## α-Al2O3 [R-3c], Mg–Cu defect pair (Mg_Al–Cu_i), charge +1, spin 1/2, about C1 symmetry, nucleus: O with 4 Al at 1.91 to 2.11 Å and 1 Cu at 1.96 Å, 1.96 Å from the atom with the most spin
PBEsol on HSE06 geometries results
Fermi contact hyperfine coupling a_iso of ¹⁷O: -26.4 MHz
anisotropic part b of the ¹⁷O hyperfine interaction (A∥ = a_iso + 2b): -15.7 MHz
¹⁷O C_Q: 2.15 MHz
atomic spin population (Voronoi partitioning): 0.089 electrons